HSE06 on r2SCAN geometries predicts that the nearest metal to an H on metal at an O vacancy holding one H (charge +1) in indium gallium oxide (amorphous, 3 In per 1 Ga) (remark: such values missed their lab check, which had only other elements; a learned potential made the glass; some sites include a lasting rearrangement of the glass) has a size of the quadrupole coupling C_Q of ¹¹⁵In (mean over 14 sites where that is In) of 217 MHz, a size of the quadrupole coupling C_Q of ¹¹⁵In (lowest of 14 sites where that is In) of 92 MHz, a size of the quadrupole coupling C_Q of ¹¹⁵In (highest of 14 sites where that is In) of 536 MHz, a scatter (1σ) of the size of the quadrupole coupling C_Q of ¹¹⁵In (over 14 sites where that is In) of 114 MHz, a size of the quadrupole coupling C_Q of ¹¹⁵In (mean over the 3 sites where it's bonded to 4 O and 1 H) of 235 MHz and a size of the quadrupole coupling C_Q of ¹¹⁵In (mean over the 10 sites where it's bonded to 5 O and 1 H) of 221 MHz. r2SCAN ΔSCF on r2SCAN+rVV10 geometries predicts that an S atom (in OS; bonded to O, and to 2 O of the surface) of reacted SOCl2 (split into OS (on O and Zr), HCl (with H from the slab, on Zr) and Cl (on Zr)) on hydroxylated monoclinic ZrO2(-111), with 4.5 bridging OH per nm² (coverage 0.75 per nm²) (remark: its lab check passed, but had no case like this; other products may be lower) has a core-level S 2p3/2 binding energy (from the vacuum level of the adsorbate-free surface, calibrated to one measured line) of 172.19 eV. rev-vdW-DF2 predicts that the reaction W(CO)6(g) + 9/2 N2H4(g) → W(s) + 6 HCN(g) + 3/2 N2(g) + 6 H2O(g) (remark: this method missed its lab check, putting depositions too far uphill) has an electronic reaction energy of 1.71 eV, a reaction free energy with each gas at 1 bar (200 °C) of -4.74 eV, a reaction free energy with each gas at 1 bar (300 °C) of -5.91 eV and a reaction free energy with each gas at 1 bar (400 °C) of -7.08 eV. ωB97M-V//ωB97X-D3(BJ) gives the gas-phase ion-pair formation e⁻ + As(NH2)(NHtBu)2 → As(NHtBu)2⁺ + NH2⁻ + e⁻ (remark: not checked against measurements) a thermochemical threshold energy at 0 K of 7.85 eV. DFT-HSE06 gives Cd_Al in wurtzite AlN (space group P63mc) (charge +1, spin 1, about C1 symmetry, nucleus: Cd with 4 N at 2.08 to 2.23 Å, part of the defect, 2.2 Å from the atom with the most spin) a net spin on the atom (in its Voronoi cell) of 0.100 electrons, a net s spin on the atom (in its PAW sphere) of -0.039 electrons, a net p spin on the atom (in its PAW sphere) of 0.069 electrons, a net d spin on the atom (in its PAW sphere) of 0.094 electrons and a net f spin on the atom (in its PAW sphere) of 0.007 electrons. ωB97M-V/SMD//B3LYP-D4 gives Ge-Si bond oxidation in SiGe (modeled as a Ge(GeH3)(SiH3)(OH)-SiH3 cluster) by peracetic acid (PAA) in aqueous solution (3 further explicit waters, etchant at 1 mol/L, multistep oxidation) (remark: this method missed its lab check) an electronic energy of the intermediate relative to the separated reactants (with the bond whole) of -8.5 kJ/mol and an electronic energy of the second transition state relative to the separated reactants (Ge-O forms, Ge-Si breaks and O-O breaks) of 9.9 kJ/mol. DFT-HSE06 gives the N_Si–O_i complex in diamond cubic Si (space group Fd-3m) (net spin 0 μB at charge +1 and 1 μB at charge 0) (remark: one vibration describes it poorly; such barriers missed their lab check, and real ones can be far lower) a classical capture barrier from the configuration-coordinate curves (hole capture at charge 0) of 0.00 eV and a Marcus capture barrier (hole capture at charge 0) of 0.01 eV. DFT-r2SCAN gives cadmium-doped GaAlAs2 (P-4m2) containing 3.4×10²⁰ cm⁻³ of substitutional Cd_Ga (3.12% of that sublattice) (ordered alloy, periodic array of neutral dopants, at the undoped r2SCAN lattice, no spin-orbit coupling) (remark: not checked against measurements) an energy of the conduction valley at Γ relative to the band edge (undoped host) of 0.074 eV, a change on doping in the energy of the conduction valley at Γ relative to the band edge of -0.002 eV, an energy of the conduction valley at 0.94 of the way from Γ to M relative to the band edge (undoped host) of 0.304 eV and a change on doping in the energy of the conduction valley at 0.94 of the way from Γ to M relative to the band edge of -0.013 eV. DFT-HSE06 predicts that Ru on Sn's site in rutile SnO2 (space group P42/mnm) (charge 0, spin 1, about D2h symmetry) has a net spin on all the O atoms of 0.43 electrons, a net spin on all the Ru atoms of 1.56 electrons and a net spin on all the Sn atoms of 0.00 electrons. HSE06 on r2SCAN+rVV10 geometries gives polar Pca2₁ HfO2 containing Gd on 6.25% of cation sites together with compensating O-site vacancies on 1.56% of O sites ((111) film at -1% biaxial strain, one quasi-random Hf30Gd2O63 cell, uniform polarization reversal through the tetragonal structure) (remark: not checked against measurements) a switching barrier of 63.4 meV per formula unit. DFT-PBEsol gives Al-segregated Mo(110)/Ti(0001) coincidence interface (one solute atom per 1.05 nm², matched at 15:14 surface cells, rotated by 0.4°, Ti strained by 1.4% and -0.6%) (remark: the same calculation in r2SCAN missed its lab check; an idealized interface, with no sites tried inside the Ti; the partner has distorted; a lower, rearranged form isn't counted; may depend strongly on the coverage) a Rice-Wang change in the work of separation per solute atom (negative if embrittling) (solute on the Mo fracture surface) of 0.00 eV. HISS gives the Ge_Al–V_O complex in sapphire (Al2O3) (net spin 0 μB at charge +1 and 1 μB at charge 0) (remark: such values missed their lab check) a vertical emission energy if radiative (electron capture at charge +1) of 1.51 eV, a vertical photoionization energy (electron release from charge 0) of 4.40 eV, a vertical emission energy if radiative (hole capture at charge 0) of 5.04 eV and a vertical photoionization energy (hole release from charge +1) of 7.94 eV.